First-principles data

Task: estimate the rev-vdW-DF2 result for CO2* dissociation to CO* + O* on O/Ru(10-15) with an initial coverage of 8.9 O atoms/nm² (1.35 nm² cell) (remark: this method missed its lab check on clean surfaces' barriers; the layer rearranges into a higher form than its reference, and a lower one may exist; the barrier may be too high, as the path starts above the reactants' lowest state; the search may have missed a lower arrangement of the layer).
Answer: reverse activation barrier from the separately adsorbed products 0.77 eV

Task: estimate the rev-vdW-DF2 result for the dissociation of adsorbed SiH4 into adsorbed SiH3 and H on O-precovered Mo(110) (8.0 O atoms per nm²) (1.12 nm² cell) (remark: this method missed its lab check on clean surfaces' barriers; the layer rearranges into a higher form than its reference, and a lower one may exist; an adsorbed state may be short-lived; the top lies below the separated reactants or products).
Answer: reverse activation barrier from the separately adsorbed products -0.19 eV

Task: estimate the rev-vdW-DF2 result for the reaction H2* → 2 H* on Rh(111) precovered with 1.3 acac per nm² (1.57 nm² cell, acac: acetylacetonate) (remark: this method missed its lab check on clean surfaces' barriers).
Answer: reverse activation barrier from the separately adsorbed products 0.59 eV and energy of the transition state relative to the gas-phase reactant -0.43 eV

Q: What does r²SCAN+rVV10//rev-vdW-DF2 give for SiH3Cl* dissociation into SiH2Cl* and H* on the Si-terminated (112) surface of tetragonal MoSi2 with 14.5 preadsorbed F atoms per nm² (1.24 nm² cell) (remark: the same calculation in rev-vdW-DF2 missed its lab check on clean surfaces' barriers; the surface itself rearranges; the layer rearranges into a higher form than its reference, and a lower one may exist; the layer has a lower arrangement that the search missed; may include a further rebuilding of the surface)?
A: The reverse activation barrier from the separately adsorbed products is 1.57 eV.

Q: What does optB88-vdW//rev-vdW-DF2 give for the H2* → 2 H* step over Ir(111) with ethylcyclopentadienyl (EtCp) preadsorbed at 2.5 ligands/nm² (1.61 nm² cell) (remark: the same calculation in rev-vdW-DF2 missed its lab check on clean surfaces' barriers; the saddle is mainly another motion than the bond's breaking)?
A: The reverse activation barrier from the separately adsorbed products is 1.13 eV and the energy of the transition state relative to the gas-phase reactant is 0.36 eV.